Within r2SCAN, SrPt5 (P6/mmm) is found to have a magnetization M of 0.00 μB per atom. Within PBEsol+DMFT at 600 K with a fixed double counting, paramagnetic, MoMn2FeAs2 (P-4m2) (double counting: fixed, kelvin: 600) is found to have a DMFT spectral gap in the paramagnetic state of 0.0 eV, a largest PM-state long-lived site magnetic moment along one axis calculated with DMFT of 3.5 μ_B and a maximum root-mean-square z component of the instantaneous local moment in DMFT of 3.63 μ_B. CGeMn2Th (Cmcm) was studied in r2SCAN, where its theoretical density equals 8.67 g/cc, its cohesive energy equals 5.28 eV per atom and its DOS at E_F equals 0.089 per eV per atom. Au3CsK2Sb2 (R-3m) was studied in r2SCAN+rVV10, where its atomic volume equals 31.1 Å3/atom.